DFT results

CH₃NC adsorbate on Rh(111) / rev-vdW-DF2 / net charge of the adsorbed species by Bader analysis: -0.21 e / work-function difference between the surface with and without the adsorbate, one adsorbate per 1.01 nm²: -0.52 eV / ω_max of the adsorbate (harmonic): 3017 cm^-1
moly disilicide (MoSi₂) [I4/mmm], unsupported (110) film with a thickness of 1.81 nm, made, 8-atomic-layer slab, ordered N adsorption on the top side at a coverage of 5.6 × 10¹⁴ atoms/cm², conduction along [11̄0] at 300 K / RPBE on rescaled r²SCAN geometries (remark: not checked against measurements) / ballistic conductance per unit width G/W: 5.33 G₀/nm / ballistic conductance normalised to cross-sectional area: 0.226 ×10¹⁵ S/m² / ratio of ballistic conductance per cross-sectional area to that of the bulk: 1.95 / electrical conductivity normalized to the bulk value for the same constant relaxation time: 0.933 / ballistic conductance normalized to the clean-film value in the same crystallographic direction: 0.786
SiClCH₃ adsorbate on W(110) / r²SCAN+rVV10//rev-vdW-DF2 (remark: the same calculation in rev-vdW-DF2 missed its lab check; some starts fell apart, so it may be short-lived) / ΔE_form (ref. CH₄(g), SiH₄(g), HCl(g), H₂(g)): -2.13 eV
an O vacancy in amorphous In-Zn oxide (In:Zn = 5:1), 174-atom sample no. 7, Fermi level at the conduction band minimum, against ½O2 / HSE06 (relaxed in HSE06) (remark: a learned potential made the glass; not checked against measurements; corrected for the glass's own relaxation) / formation energy at the most stable site in charge state +2: 0.93 eV
Cl at the Cu/TaN coincidence phase boundary, (111) plane of Cu against the N-terminated (0001) plane of WC-type TaN, 1 solute per 0.66 nm², 4:3 surface unit cell match, twist angle 30°, TaN strain -0.6% and -0.6% / DFT-PBEsol (remark: the same calculation in r2SCAN missed its lab check; an idealized interface, with no sites tried inside the TaN; the fracture surfaces are metastable) / solute-induced change in the work of separation per solute atom in the Rice-Wang model, solute on the TaN side after fracture (negative = embrittling): -4.79 eV
reaction of MoCl₄ with HI to form MoCl₃I and HCl in the gas phase / PW6B95-D3(BJ)//ωB97X-D3(BJ) (remark: the same calculation in ωB97M-V missed its lab check on transition metals' reaction enthalpies) / heat of reaction ΔH at 298 K: -10.6 kJ mol⁻¹
gas-phase protolysis CoCp2 + CH3OH → Co(CH3O)Cp + CpH / ωB97X-D3(BJ) / Co–C interatomic distance for the bond that reacts in the first reactant: 2.08 Å / BO_Mayer(Co–C) of the reacting bond in reactant 1: 2.18 / q(Co) (Hirshfeld, reactant 1): 0.12 e / d(H–O) of the reacting bond in the second reactant: 0.96 Å / Mayer bond index for the H-O bond that reacts in the second reactant: 0.98
first transition state in the aqueous cleavage of the Si-Cl bond of SiCl3-Cl by acid hydrolysis with H3O⁺, 3 further explicit waters, etchant at 1 mol/L, associative path; at this point: Si-O forms / ωB97M-V/SMD//B3LYP-D4 / WBI of the Si–Cl bond to the leaving group: 0.86 / IAO partial charge of the central Si: 1.19 e / IAO charge q(Cl) of the leaving atom: -0.32 e / Wiberg bond order of the Si–O bond being formed: 0.23
Si0.5Ge0.5(100)-(2×1), with one H on each dimer atom, then modified (added HF: 1.6 per nm²), recoil ejection of SiF2 from the surface, kick along the outward normal to the group SiF2 as a whole, which has 1 Si-Si and 1 Si-Ge bonds to the surface and whose Si lies 1.45 Å below the highest atom, 1.22 nm² cell at 0 K / DFT (r2SCAN) (remark: not checked against measurements) / rigid separation energy of neutral SiF₂ from the surface (no atoms relaxed): 3.48 eV
an isolated pair of neutral B and Cd atoms, lowest electronic state found, relative to the separate atoms / scalar-relativistic ωB97M-V (remark: not checked against measurements) / interatomic potential energy U(r) at r = 1.5 Å: 5.501 eV / interatomic potential energy U(r) at r = 1.6 Å: 3.553 eV / interatomic potential energy U(r) at r = 1.8 Å: 1.292 eV / interatomic potential energy U(r) at r = 2 Å: 0.278 eV / interatomic potential energy U(r) at r = 2.2 Å: -0.121 eV
c-boron nitride, Hf_B, 1E20 defects/cc, defect charge +1, free-carrier scattering off / r²SCAN + T-matrix and Boltzmann transport (remark: this method missed its lab check on dopants that give free carriers) / mode-averaged phonon scattering rate at 3 THz due solely to defect-induced mass disorder: 8.6 ns⁻¹ / mode-averaged phonon scattering rate at 4 THz due solely to defect-induced mass disorder: 71 ns⁻¹ / mode-averaged phonon scattering rate at 6 THz due solely to defect-induced mass disorder: 630 ns⁻¹ / mode-averaged phonon scattering rate at 8 THz due solely to defect-induced mass disorder: 110 ns⁻¹ / mode-averaged phonon scattering rate at 12 THz due solely to defect-induced mass disorder: 55 ns⁻¹ / mode-averaged phonon scattering rate at 16 THz due solely to defect-induced mass disorder: 54 ns⁻¹
c-elemental silicon, In_Si–Siᵢ center, charge 0, spin 1/2, about Cs symmetry, nucleus: Si with 3 Si at 2.34 to 2.35 Å and 1 In at 2.59 Å, 2.94 Å from the atom with the most spin / PBEsol on HSE06 geometries (remark: probably depends on the cell's size) / N↑ − N↓ in the atom's Voronoi cell: 0.029 electrons
rhodium aluminide (RhAl) [Pm3̄m], unsupported (110) film with a thickness of 4 nm, made, 19 ML, T = 300 K, I ∥ [11̄0] / PBEsol on rescaled r²SCAN geometries (remark: not checked against measurements) / ballistic conductance per unit width G/W: 18.9 G₀/nm / ballistic conductance normalised to cross-sectional area: 0.368 ×10¹⁵ S/m² / ratio of ballistic conductance per cross-sectional area to that of the bulk: 0.869 / electrical conductivity normalized to the bulk value for the same constant relaxation time: 0.739
amorphous SiO₂ with 4.1 OH/nm², reaction [C11H19O2]* + Mo(CO)6 → [C11H19O2]Mo(CO)5* + CO at a full inhibitor layer of 2,2,6,6-tetramethyl-3,5-heptanedione (enol) (bound by Hthd + OH* → C11H19O2* + H2O; 1.4 per nm²), A = 1.45 nm², P = 10 Pa / transition-state theory on ωB97M-V//r²SCAN+rVV10 (remark: not checked against measurements; an unconfirmed saddle; one patch of a glass that a learned potential made; the reference layer relaxed to a lower form; the slab has a lower form; with estimated vibrations) / log10 of the rate constant from the adsorbed state in s⁻¹ at 250 °C: -7.4
a-SiC:H with 42 at.% H (modeled as Si₄₀C₄₄H₆₀), reaction Si-H + HF → Si-F + H2 of one molecule with one Si-H bond, one representative scissile bond of 1.49 Å, first coordination shells: 2 H and 2 C around the attacked Si, 1 Si around the leaving H / rev-vdW-DF2 on r²SCAN+rVV10 geometries (remark: barely checked against measurements; the glass is a bond-switching model; probably about 0.2 eV too low, to judge by coupled cluster on molecules) / barrier height ΔE‡ relative to the infinitely separated molecule and glass: 1.25 eV / transition-state energy above the molecule's lowest state beside the bond: 1.60 eV
the aqueous cleavage of the Ge-H bond of GeH(GeH3)(OH)-H (a cluster model of germanium) by HF2⁻, 3 further explicit waters, etchant at 1 mol/L, direct path with no adduct / ωB97M-V/C-PCM//B3LYP-D4 (remark: this method missed its lab check; ωB97M-V's barriers for Ge and SiGe are far above those from measured etch rates) / largest free energy barrier at 25 °C measured from the reactants or any preceding minimum: 119.1 kJ mol⁻¹ / log10 of the Eyring rate constant per bond (s⁻¹) at 25 °C and 1 M etchant: -8.1